With DFT (r2SCAN), we obtain for Re2Pt4N [P63/mmc] a formation energy per atom of 0.03 eV/atom.
With DFT (r2SCAN), we obtain for RuPt2 [P-3m1] a formation energy per atom of 0.03 eV/atom.